DFT results

At the vdW-DF2 level, a neutral O vacancy (4-fold site) in Sr2MgRhO6 (I4/m) (30-atom cell, from the pure elements) (remark: not the ground state; doubtful: it includes the strain energy of another functional's geometry) shows a ΔEf of 1.68 eV.
According to PBEsol, Ta6FeIr (Pm-3) has a cell volume per atom of 16.3 Å3/atom.
At the HISS level, rhombohedral MnO6V2Zr (R3) shows a computed gap between the highest occupied and lowest unoccupied levels of 3.593 eV and a largest local magnetic moment (spin contribution) of 4.386 μB.
At the HISS level, hexagonal In2La6Pd (P-62m) shows a cell volume per atom of 32.8 Å3/atom.
According to r²SCAN, Ta3W (P4/mmm) has a volumetric mass density of 17.34 g cm⁻³, an average nearest-neighbor distance ⟨dNN⟩ of 2.827 angstrom, a mean bond length at the W site for 8-fold coordination of 2.827 angstrom and a mean bond length at the Ta site for 8-fold coordination of 2.827 angstrom.
At the r²SCAN level, the (1 1 0) surface plane of orthorhombic O2V (Cmcm) (14.0 Å film) shows a largest local magnetic moment (spin contribution) of 1.514 μB.
At the MACE-MPA-0 (machine-learned potential) level, tetragonal Ag2Al2La (I4/mmm) shows an incompressibility of 70 GPa.
At the MS1 level, CaMoO4 (I41/amd) (remark: doubtful: it includes the strain energy of another functional's geometry) shows a formation enthalpy of -2.61 eV/atom. Measurements on CaMoO4 (I41/a) find a formation enthalpy of -369.5 kcal/mol, or -2.671 eV/atom (298 K).